First-principles data

Al3Ga (C2/m) was studied in DFT (LDA), where its calculated energy band gap equals 0.00 eV.

Within DFT-r2SCAN, PbIn4S3 (I4/mmm) is found to have an atomic volume of 24.2 Å³ per atom.

Within DFT-HSE06, ZrTaMo2Ge2 (P4mm) (remark: doubtful: the cell is unstable against strain in DFT) is found to have an elastic stiffness constant C11 of 208.7 GPa, an elastic stiffness constant C12 of 256.9 GPa, an elastic stiffness constant C13 of 123.7 GPa, an elastic stiffness constant C33 of 390.0 GPa and an elastic stiffness constant C44 of 84.73 GPa.

Pd3Ca2Si (R-3m) (+2% biaxial strain in the (11-20) plane, other dimensions held) was studied in DFT-r2SCAN, where its lowest zone-center optical phonon frequency (negative if imaginary) equals 79.21 cm^-1.

Within PET-OMAD-S (machine-learned potential), GeSi5 (P2/m) is found to have an atomic volume of 20.4 Å³ per atom.

Within DFT-r2SCAN, Bi2Ge2O7 (C2/m) is found to have a conduction-band effective mass of 0.51 m_e.

Ta2TiZrSi2 (P4mm) was studied in revTPSS, where its E_form equals -0.66 eV per atom.

Within rVV10, VZrBr6 (P-31m) is found to have a largest on-site spin moment of 2.384 Bohr magnetons.

Within MACE-MPA-0 (machine-learned potential), Sc4Si3GeO14 (Pm) is found to have a lowest zone-center optical phonon frequency (negative if imaginary) of 107.1 cm^-1.

Within r²SCAN+D3(BJ), ZnSr2Te2F2 (P-4m2) is found to have a conduction-band effective mass of 0.26 m_e.

MnVNb2 (Fm-3m) was studied in DFT-HSE06, where its calculated energy band gap equals 0.00 eV.

VTaZr2N4 (P3m1) was studied in DFT-r2SCAN, where its atomic volume equals 10.8 Å³ per atom.